Q: What does EAM (force field) give for CoNiAl2 in P4/mmm, tetragonal (at 3 GPa)?
A: The lowest zone-centre optic mode frequency (negative when imaginary) is 177.6 cm-1.

Q: What does SevenNet-l3i5 (machine-learned potential) give for Lu2NAs in P3m1, trigonal (remark: doubtful: it relaxed to a cell whose proportions differ from the given one's by over 8%)?
A: The lowest zone-centre optic mode frequency (negative when imaginary) is 42.31 cm-1.

Task: estimate the PET-MAD-S 1.6 (machine-learned potential) result for Rb2CaH4 in I4/mmm, tetragonal (-2% biaxial strain in the (110) plane).
Answer: lowest zone-centre optic mode frequency (negative when imaginary) 60.59 cm-1

Q: What does PET-OMAD-S (machine-learned potential) give for CdSnPBi in R3m, rhombohedral?
A: The lowest zone-centre optic mode frequency (negative when imaginary) is 36.16 cm-1.

Task: estimate the DFT (PBEsol) result for γ-stannous fluoride in P4_12_12, tetragonal.
Answer: lowest zone-centre optic mode frequency (negative when imaginary) 35.88 cm-1, mean electronic dielectric constant ε∞ 3.653, mean long-wavelength refractive index 1.911 and signed birefringence (nε − nω) 0.006

Q: What does DFT (r2SCAN) give for LiCuAl2 in Fm-3m, cubic (on the lattice of LiPdAl2)?
A: The lowest zone-centre optic mode frequency (negative when imaginary) is 175.6 cm-1.

Q: What does DFT (PBEsol) give for rock-salt barium telluride (-4.5% uniaxial strain along [111])?
A: The lowest zone-centre optic mode frequency (negative when imaginary) is 93.72 cm-1, the mean electronic dielectric constant ε∞ is 6.461 and the mean long-wavelength refractive index is 2.542.
Experimentally, unstrained BaTe (Fm-3m) has a refractive index of 2.52 (at 535 nm). Experimentally, unstrained BaTe (rock-salt, Fm-3m) has an electronic permittivity of 5.66.

Q: What does DFT (PBE) give for ZrTaN2 in P-3m1?
A: The lowest zone-centre optic mode frequency (negative when imaginary) is 139.2 cm-1.

Q: What does PET-OMat-S (machine-learned potential) give for BaEuAl8 in Cmmm, orthorhombic?
A: The lowest zone-centre optic mode frequency (negative when imaginary) is 60.88 cm-1.

Task: estimate the DFT (PBE) result for WMoO6 in P4mm, tetragonal (at 3 GPa).
Answer: lowest zone-centre optic mode frequency (negative when imaginary) -680.6 cm-1

Q: What does DFT (r2SCAN) give for Sc3AlN4 in I4/mmm, tetragonal (-0.5% biaxial strain in the (001) plane)?
A: The lowest zone-centre optic mode frequency (negative when imaginary) is -33.63 cm-1.

Q: What does DFT (PBEsol) give for InGa2AlP4 in P-4m2, tetragonal (+4.5% uniaxial strain along [001])?
A: The lowest zone-centre optic mode frequency (negative when imaginary) is 69.14 cm-1.

Q: What does GFN1-xTB (tight binding) give for Sn3Si7 in R3m, rhombohedral?
A: The lowest zone-centre optic mode frequency (negative when imaginary) is 30.30 cm-1.

Q: What does PET-MAD-S 1.6 (machine-learned potential) give for Ca3Hf3Cd2C2 in P-4m2?
A: The lowest zone-centre optic mode frequency (negative when imaginary) is -75.90 cm-1.

Q: What does DFT (PBEsol) give for CaMgAsI in Pmm2, orthorhombic (+3% biaxial strain in the (001) plane, other dimensions held)?
A: The lowest zone-centre optic mode frequency (negative when imaginary) is 47.04 cm-1.

Q: What does DFT (PBEsol) give for Na2Cd3Te4 in P-43m (at 0.5 GPa)?
A: The lowest zone-centre optic mode frequency (negative when imaginary) is 36.00 cm-1.

Task: estimate the MACE-MPA-0 (machine-learned potential) result for Ti3Sn in Pm-3m, cubic.
Answer: lowest zone-centre optic mode frequency (negative when imaginary) 128.2 cm-1

Q: What does DFT (PBE) give for a nanosheet of TaS2 (tantalum disulfide) (+1% biaxial strain in its plane)?
A: The lowest zone-centre optic mode frequency (negative when imaginary) is 212.9 cm-1.

Task: estimate the DFT (PBEsol) result for BaGa5 in P6/mmm.
Answer: lowest zone-centre optic mode frequency (negative when imaginary) 60.53 cm-1

Task: estimate the MACE-MPA-0+D3(BJ) (machine-learned potential) result for CuPt-ordered Ga2PAs in R3m, rhombohedral (+1.5% uniaxial strain along [11-20], other dimensions held).
Answer: lowest zone-centre optic mode frequency (negative when imaginary) 73.18 cm-1

Task: estimate the PET-OMat-S+D3(BJ) (machine-learned potential) result for 1T-hafnium diselenide in P-3m1, trigonal (+0.5% biaxial strain in the (0001) plane).
Answer: lowest zone-centre optic mode frequency (negative when imaginary) 88.27 cm-1

Task: estimate the MACE-MPA-0 (machine-learned potential) result for InSc2AlN4 in P3m1, trigonal.
Answer: lowest zone-centre optic mode frequency (negative when imaginary) 86.08 cm-1

Task: estimate the PET-OMAD-S (machine-learned potential) result for L21 TiFe2Sn (-1.5% biaxial strain in the (001) plane, other dimensions held).
Answer: lowest zone-centre optic mode frequency (negative when imaginary) 236.0 cm-1

Q: What does PET-OMat-S (machine-learned potential) give for GaAlNP in R3m, rhombohedral (at 2.5 GPa)?
A: The lowest zone-centre optic mode frequency (negative when imaginary) is 118.3 cm-1.

Task: estimate the DFT (PBE) result for GaIn2SbAs2 in I-4m2, tetragonal.
Answer: lowest zone-centre optic mode frequency (negative when imaginary) 40.15 cm-1

Task: estimate the vdW-DF result for Cd3S2Te in P3m1, trigonal.
Answer: lowest zone-centre optic mode frequency (negative when imaginary) 27.11 cm-1

Q: What does Stillinger-Weber (force field) give for Zn2STe in R3m, rhombohedral (+2.25% uniaxial strain along [0001])?
A: The lowest zone-centre optic mode frequency (negative when imaginary) is 84.56 cm-1.

Q: What does SevenNet-0 (machine-learned potential) give for Pd3In2Bi2 in C2/m, monoclinic?
A: The lowest zone-centre optic mode frequency (negative when imaginary) is 42.88 cm-1.

Task: estimate the MACE-MPA-0 (machine-learned potential) result for BiAl3O6 in Pm, monoclinic.
Answer: lowest zone-centre optic mode frequency (negative when imaginary) 44.75 cm-1

Task: estimate the DFT (PBE) result for LiNbO2 (lithium niobite) in P6_3/mmc, hexagonal (-0.5% biaxial strain in the (0001) plane).
Answer: lowest zone-centre optic mode frequency (negative when imaginary) 66.03 cm-1, mean electronic dielectric constant ε∞ 8.559 and mean long-wavelength refractive index 2.926

Q: What does GFN1-xTB (tight binding) give for Sn3Ge in P-4m2, tetragonal (-0.8% biaxial strain in the (001) plane)?
A: The lowest zone-centre optic mode frequency (negative when imaginary) is 17.28 cm-1.

Q: What does PW91 give for AlN in F-43m (-1% biaxial strain in the (111) plane)?
A: The lowest zone-centre optic mode frequency (negative when imaginary) is 647.9 cm-1, the mean electronic dielectric constant ε∞ is 4.554, the mean long-wavelength refractive index is 2.134 and the signed birefringence (nε − nω) is 0.011.
When unstrained AlN (P63mc) is measured, the refractive index is 2.2. When unstrained AlN (zinc blende, F-43m) is measured, the electronic permittivity is 4.2.